DFT results

An Au atom occupying a Ga lattice site in chalcopyrite copper gallium disulfide (sublattice concentration 1/8) was studied in r2SCAN+rVV10 (remark: doubtful: the moment doesn't fit the electron count, so bands are partly filled on this k-mesh), where its total spin magnetic moment of the cell equals 0.593 μB and its maximum local spin moment equals 0.046 μB.